DFT results

## 2H-MoSe2 in P63/mmc, Nb on Mo's site
r2SCAN+rVV10 results
Q$_{Bader}$(Nb), q = -1: 1.48 e

## anosovite-type Ta$_{3}$N$_{5}$, Nb at the Ta position (Nb$_{Ta}$), 8f site, 6-fold N coordination, ⟨d⟩ = 2.09 Å
DFT-r2SCAN results
Q$_{Bader}$(Nb), q = 0: 2.53 e

## diamond (C), substitutional Nb (Nb$_{C}$)
DFT-r2SCAN results
Q$_{Bader}$(Nb), q = +1: 1.81 e
Q$_{Bader}$(Nb), q = 0: 1.60 e
Q$_{Bader}$(Nb), q = -1: 1.31 e

## MgO, Nb at the Mg position (Nb$_{Mg}$)
DFT-r2SCAN results
Q$_{Bader}$(Nb), q = +3: 2.85 e
Q$_{Bader}$(Nb), q = +2: 2.42 e
Q$_{Bader}$(Nb), q = +1: 1.92 e
Q$_{Bader}$(Nb), q = 0: 1.37 e

## AlN, Nb at the Al position (Nb$_{Al}$)
DFT-r2SCAN results
Q$_{Bader}$(Nb), q = +2: 2.43 e
Q$_{Bader}$(Nb), q = +1: 2.10 e
Q$_{Bader}$(Nb), q = 0: 1.73 e
Q$_{Bader}$(Nb), q = -1: 1.33 e

## CdI2-type HfS$_{2}$, Nb at the Hf position (Nb$_{Hf}$)
r2SCAN+rVV10 results
Q$_{Bader}$(Nb), q = +1: 2.11 e
Q$_{Bader}$(Nb), q = 0: 1.93 e
Q$_{Bader}$(Nb), q = -1: 1.76 e

## 2H-MoTe2 in P63/mmc, Nb on Mo's site
r2SCAN+rVV10 results
Q$_{Bader}$(Nb), q = -1: 1.17 e

## Si2ON2 in Cmc21, Nb on Si's site
DFT-r2SCAN results
remark: this charge state isn't settled
Q$_{Bader}$(Nb), q = -3: 1.73 e

## ZnO, Nb at the Zn position (Nb$_{Zn}$)
DFT-r2SCAN results
Q$_{Bader}$(Nb), q = +3: 2.72 e

## rutile TiO$_{2}$ in P4$_{2}$/mnm, Nb at the Ti position (Nb$_{Ti}$)
DFT-r2SCAN results
Q$_{Bader}$(Nb), q = +1: 2.92 e